Calculated properties

- bare NiSi(010), in the setting Pnma, whose b is the shortest axis, recoil ejection of Si from the surface, kick along the outward normal to the Si atom, which has 4 Si-Ni and 1 Si-Si bonds to the surface and lies 0.01 Å below the highest atom, 1.13 nm² cell at 0 K: r2SCAN molecular dynamics (remark: not checked against measurements; a weaker kick sends it skimming sideways, and might free it in the end; from the kinematics of one elastic head-on hit from behind, so not a sputtering threshold) minimum He ion energy to give the threshold recoil 16.1 eV, minimum Ne ion energy to give the threshold recoil 7.21 eV, minimum Ar ion energy to give the threshold recoil 7.24 eV, minimum Kr ion energy to give the threshold recoil 9.33 eV, minimum Xe ion energy to give the threshold recoil 12.1 eV, minimum electron energy to give the threshold recoil 83.1 keV
- uncovered Co(0001) substrate, recoil ejection of Co from the surface, kick polar angle 25° measured from the outward normal, azimuth drawn at random among open directions, outermost Co having 9 Co–Co bonds to the surface, cell of 0.63 nm² at 0 K: r2SCAN molecular dynamics (remark: this method missed its lab check on differences between elements' cohesive energies; a weaker kick sends it skimming sideways, and might free it in the end; from the kinematics of one elastic head-on hit from behind, so not a sputtering threshold) minimum He ion energy to give the threshold recoil 32.3 eV, minimum Ne ion energy to give the threshold recoil 10.1 eV, minimum Ar ion energy to give the threshold recoil 7.99 eV, minimum Kr ion energy to give the threshold recoil 7.93 eV, minimum Xe ion energy to give the threshold recoil 9.00 eV, minimum electron energy to give the threshold recoil 176 keV
- Ru(0001), with a quarter layer of O in hcp hollows (2×2), recoil ejection of Ru from the surface, Ru given momentum along the outward surface normal, 9 Ru-Ru bonds to the rest of the surface, Δz = 1.23 Å below the highest atom, 1.01 nm² cell, 0 K: r2SCAN molecular dynamics (remark: this method missed its lab check on differences between elements' cohesive energies; from the kinematics of one elastic head-on hit from behind, so not a sputtering threshold) minimum He ion energy to give the threshold recoil 52.5 eV, minimum Ne ion energy to give the threshold recoil 13.9 eV, minimum Ar ion energy to give the threshold recoil 9.48 eV, minimum Kr ion energy to give the threshold recoil 7.77 eV, minimum Xe ion energy to give the threshold recoil 7.83 eV, minimum electron energy to give the threshold recoil 279 keV